compound	case	functional	remark	result
baddeleyite-type HfO₂	Si–vacancy complex (Si_Hf–V_O), charge -1, at a 3-fold site of O, C1 symmetry, atom: the defect's Si, with 2 O and 1 Hf as neighbours	RPBE at r2SCAN's lattice	-	ωE (stiffest axis, all other atoms clamped) 449 cm-1
Si₂₈B₆P₄O₇₅ glass (a borophosphosilicate with Si, B and P in the atomic proportions 14:3:2)	reaction Si-O + NH3 → Si-NH2 + H-O of one molecule with one Si-O bond, at one 1.63 Å bond selected for a low transition-state energy, attacked Si coordinated by 4 O, leaving O by 1 P and 1 Si, Si–O–P angle 151°	r2SCAN on r2SCAN+rVV10 geometries	the same calculation in r2SCAN+rVV10 missed its lab check on reaction energies; the glass is a bond-switching model	ΔE_rxn (vs. free molecule + empty glass, negative = favourable) 0.18 eV